DFT results

At the PBE level, YScIn4Al2N8 [Fmm2] shows a formation energy from the elements of -0.43 eV per atom.
At the TPSS level, the t-zirconium(IV) oxide(100) surface (thickness t = 5.4 Å) shows an ionization energy of 4.66 eV.
According to PBE+D3(BJ), AlGaCl6 [C2] (remark: doubtful) has an electron effective mass of 1.02 m_e.
At the PBEsol level, the (010) surface of In3GaAs4 [Cm] (10.6 Å film) shows a surface energy of 0.55 J/m².
At the PBE+D3(BJ) level, an As_S center in WMo3STe7 [Pm] (1/4 substitution) shows a density of states N(E) averaged over approximately EF ± 0.4 eV of 0.335 states/eV per atom.
At the MACE-MPA-0 (machine-learned potential) level, Y2Re4Si2BC [C2/m] shows a formation energy from the elements of -0.50 eV per atom.
At the PBE+D3(BJ) level, a neutral N_i center in Cu2Sb (dicopper antimonide) [P4/nmm] (24-atom simulation cell) shows a density of states N(E) averaged over approximately EF ± 0.4 eV of 0.328 states/eV per atom.
At the PBE level, the B2 ruthenium monosilicide(110) surface (thickness t = 12.5 Å) shows a work function Φ of 4.91 eV.